Calculated properties

- Al$_{2}$O$_{3}$ (space group No. 167), α-Al2O3 structure type, shear plane (0001), shear direction [$\bar{1}$100], other σ$_{ij}$ = 0: r2SCAN separation of the aluminum–oxygen neighbours most extended by the load when sheared to 17.5% strain 2.270 Å